When electrons in BaBi₄O₆Br₂ (space group I4/mmm, No. 139) is calculated with r2SCAN + SOC (remark: The undoped crystal's own electrons and holes change the coefficient by 10 μV/K or more up to 10²⁰ per cm³ at 300 K, up to 10²⁰ at 600 K and up to 10²⁰ at 900 K, and the second set's often at heavier doping and lower temperature too. Those values hang on the overlap, and on giving electrons and holes the same relaxation time. r2SCAN can close a real gap. HSE06 gives these bands a gap of 0.05 eV), the Seebeck coefficient at 900 K and a carrier concentration of 1e+18 cm⁻³ is -16 μV/K, the Seebeck coefficient at 900 K and a carrier concentration of 1e+19 cm⁻³ is -16 μV/K, the Seebeck coefficient at 900 K and a carrier concentration of 1e+20 cm⁻³ is -19 μV/K and the Seebeck coefficient at 900 K and a carrier concentration of 1e+21 cm⁻³ is -36 μV/K. When electrons in MgZn₂Te₃ (space group Cc, No. 9) is calculated with HSE06 + SOC, the Seebeck coefficient at 900 K and a carrier concentration of 1e+18 cm⁻³ is -416 μV/K, the Seebeck coefficient at 900 K and a carrier concentration of 1e+19 cm⁻³ is -234 μV/K and the Seebeck coefficient at 900 K and a carrier concentration of 1e+20 cm⁻³ is -146 μV/K. We ran r2SCAN + SOC on holes in Li4TiO4 (space group Cmcm) and found that its Seebeck coefficient at 900 K and a carrier concentration of 1e+18 cm⁻³ is 900 μV/K, its Seebeck coefficient at 900 K and a carrier concentration of 1e+19 cm⁻³ is 702 μV/K, its Seebeck coefficient at 900 K and a carrier concentration of 1e+20 cm⁻³ is 504 μV/K and its Seebeck coefficient at 900 K and a carrier concentration of 1e+21 cm⁻³ is 305 μV/K. We ran r2SCAN + SOC on holes in anti-Ruddlesden-Popper Ca4Sb2O (space group I4/mmm) and found that its Seebeck coefficient at 900 K and a carrier concentration of 1e+18 cm⁻³ is 579 μV/K, its Seebeck coefficient at 900 K and a carrier concentration of 1e+19 cm⁻³ is 387 μV/K, its Seebeck coefficient at 900 K and a carrier concentration of 1e+20 cm⁻³ is 200 μV/K and its Seebeck coefficient at 900 K and a carrier concentration of 1e+21 cm⁻³ is 70 μV/K. We ran HSE06 + SOC on holes in bismuth oxyselenide (Bi₂O₂Se) (space group C2/c, No. 15) and found that its Seebeck coefficient at 900 K and a carrier concentration of 1e+18 cm⁻³ is 790 μV/K, its Seebeck coefficient at 900 K and a carrier concentration of 1e+19 cm⁻³ is 600 μV/K, its Seebeck coefficient at 900 K and a carrier concentration of 1e+20 cm⁻³ is 402 μV/K and its Seebeck coefficient at 900 K and a carrier concentration of 1e+21 cm⁻³ is 209 μV/K. We ran r2SCAN + SOC on electrons in Ca2Mg2CuP3 (space group P63/mmc) (remark: The undoped crystal's own electrons and holes change the coefficient by 10 μV/K or more up to 10¹⁹ per cm³ at 900 K, and the second set's often at heavier doping and lower temperature too. Those values hang on the gap, and on giving electrons and holes the same relaxation time. r2SCAN usually makes a gap too narrow. HSE06 gives these bands a gap of 1.15 eV) and found that its Seebeck coefficient at 900 K and a carrier concentration of 1e+18 cm⁻³ is -189 μV/K, its Seebeck coefficient at 900 K and a carrier concentration of 1e+19 cm⁻³ is -443 μV/K, its Seebeck coefficient at 900 K and a carrier concentration of 1e+20 cm⁻³ is -274 μV/K and its Seebeck coefficient at 900 K and a carrier concentration of 1e+21 cm⁻³ is -123 μV/K. We ran HSE06 + SOC on holes in PZO (PbZrO₃) (space group Amm2, No. 38) and found that its Seebeck coefficient at 900 K and a carrier concentration of 1e+18 cm⁻³ is 620 μV/K, its Seebeck coefficient at 900 K and a carrier concentration of 1e+19 cm⁻³ is 424 μV/K, its Seebeck coefficient at 900 K and a carrier concentration of 1e+20 cm⁻³ is 243 μV/K and its Seebeck coefficient at 900 K and a carrier concentration of 1e+21 cm⁻³ is 136 μV/K. We ran HSE06 + SOC on holes in ordered Ga₀.₅Al₀.₅N (space group P3m1, No. 156) and found that its Seebeck coefficient at 900 K and a carrier concentration of 1e+18 cm⁻³ is 780 μV/K, its Seebeck coefficient at 900 K and a carrier concentration of 1e+19 cm⁻³ is 582 μV/K, its Seebeck coefficient at 900 K and a carrier concentration of 1e+20 cm⁻³ is 385 μV/K and its Seebeck coefficient at 900 K and a carrier concentration of 1e+21 cm⁻³ is 199 μV/K.